First-principles data

DFT-PBEsol run on amorphous InGaZnO4 with 6.9 OH/nm², band of the bend of OH bonded to Ga and In (the highest in wavenumber of 3 such; one mode per cell) at the reacting site after the step O-H* + O-AlCl2* → (O)2AlCl* + HCl (earlier: AlCl3 monomer binds at O-H and loses Cl as HCl), in-plane cell area of 1.2 nm² (remark: such values missed their lab check in r2SCAN+rVV10; one small patch, and a learned potential made the glass; other bonds also changed, which the equation doesn't show; the product may have lower forms) finished: harmonic wavenumber = 1242 cm-1
r2SCAN+rVV10 run on β-Si3N4(0001) with 6.0 NH2 and 6.0 NH per nm², band of the antisymmetric N-B stretch of BH2 bonded to B and N (2 modes per cell) at the reacting site after the step N-H* + B2H6 → N-B2H5* + H2, 1.5 nm² cell (remark: such values missed their lab check in r2SCAN+rVV10; the product may have lower forms) finished: harmonic wavenumber (intensity-weighted mean) = 734 cm-1, harmonic wavenumber with D in place of H = 672 cm-1
rev-vdW-DF2 run on amorphous SiO2 with 4.1 OH per nm², band of the twist of CH2 bonded to two C (mixed with the rock of CH3 bonded to C; bend of CH bonded to two C and Ru; one mode per cell) at the reacting site before the step O-H* + O-Ru(EtCp)* → (O)2Ru* + EtCpH (earlier: Ru(EtCp)(dmpd) binds at O-H and loses dmpd as Hdmpd; dmpd = 2,4-dimethylpentadienyl), 1.5 nm² cell (remark: such values missed their lab check in r2SCAN+rVV10; one small patch, and a learned potential made the glass) finished: harmonic wavenumber = 1247 cm-1
r2SCAN+rVV10 run on 2×1-reconstructed (100) face of silicon with one hydrogen atom chemisorbed on every dimer atom, band of the C-C stretch of CH3 bonded to C (mixed with the rock of CH3 bonded to C; skeletal bend at C bonded to three C and N; the highest in wavenumber of 3 such; 4 modes per cell) at the reacting site after the step Si-H* + Mo(NtBu)2(NMe2)2 → Si-Mo(NtBu)2(NMe2)* + HNMe2, in-plane cell area of 1.2 nm² (remark: the product may have lower forms) finished: harmonic wavenumber (intensity-weighted mean) = 1229 cm-1, harmonic wavenumber with D in place of H = 1195 cm-1
DFT-PBEsol run on hydroxylated α-Al2O3(0001), with 15.3 bridging OH per nm², band of the rock of CH3 bonded to N (the 3rd highest in wavenumber of 3 such; 2 modes per cell) at the reacting site before the step O-H* + O-SiMe2(NMe2)* → (O)2SiMe2* + HNMe2 (earlier: SiMe2(NMe2)2 binds at O-H and loses NMe2 as HNMe2), 1.4 nm² cell (remark: such values missed their lab check in r2SCAN+rVV10) finished: harmonic wavenumber (intensity-weighted mean) = 1054 cm-1
r2SCAN+rVV10 run on 2×1-reconstructed (100) face of germanium with one hydrogen atom chemisorbed on every dimer atom, band of the symmetric C-H stretch of CH3 bonded to C (one mode per cell) at the reacting site after the step Ge-H* + Hf(NEtMe)4 → Ge-NEtMe* + HfH(NEtMe)3, in-plane cell area of 1.3 nm² (remark: the product may have lower forms) finished: harmonic wavenumber = 3020 cm-1, anharmonic wavenumber (Morse estimate) = 2890 cm-1, harmonic wavenumber with D in place of H = 2170 cm-1
rev-vdW-DF2 run on amorphous HfO2 with 6.7 OH/nm², band of the bend of OH bonded to two Hf (the 3rd highest in wavenumber of 6 such; one mode per cell) at the reacting site before the step O-H* + O-HfCl3* → (O)2HfCl2* + HCl (earlier: HfCl4 binds at O-H and loses Cl as HCl), in-plane cell area of 1.2 nm² (remark: such values missed their lab check in r2SCAN+rVV10; one small patch, and a learned potential made the glass) finished: harmonic wavenumber = 863 cm-1
DFT (r2SCAN) run on 4H-SiC, Be_{Si}, 4H polytype, charge -1, Cs symmetry, local vibrational mode: the 3rd highest of 3, mainly a stretch of C-Be, in a phonon gap (remark: its lab check passed, but had no case like this) finished: harmonic wavenumber = 695 cm-1, harmonic wavenumber (¹³C in place of ¹²C at a C 1.83 Å from the defect's Be) = 680 cm-1
rev-vdW-DF2 run on bare Al(111), band of the antisymmetric C-H stretch of CH3 bonded to C (4 modes per cell) at the reacting site after the step Ru(dmbd)(CO)3 → Ru(dmbd)(CO)2* + CO* (dmbd = 2,3-dimethylbutadiene), 1.1 nm² cell (remark: such values missed their lab check in r2SCAN+rVV10; the product may have lower forms) finished: harmonic wavenumber (intensity-weighted mean) = 2992 cm-1
DFT (r2SCAN) run on wurtzite GaN (P63mc), B_{Ga}-O_{N} complex, charge +1, Cs symmetry, local vibrational mode: the 7th highest of 10, in a phonon gap (remark: its lab check passed, but had no case like this) finished: harmonic wavenumber = 434 cm-1, harmonic wavenumber (¹⁰B in place of ¹¹B at the defect's B) = 438 cm-1
DFT-PBEsol run on bare (111)-oriented Ir, band of the Mo-O stretch of O bonded to Mo (one mode per cell) at the reacting site after the step MoO2Cl* → MoO2* + Cl* (earlier: MoO2Cl2 dissociates at its bond to Cl), in-plane cell area of 1.0 nm² (remark: such values missed their lab check in r2SCAN+rVV10; the product may have lower forms) finished: harmonic wavenumber = 965 cm-1
PBEsol at r2SCAN's lattice run on alpha-quartz GeO2, Al_{Ge}-P_{Ge} complex, charge 0, C1 symmetry, local vibrational mode: the highest of 12, mainly a stretch of O-P (remark: its lab check passed, but had no case like this) finished: harmonic wavenumber = 1153 cm-1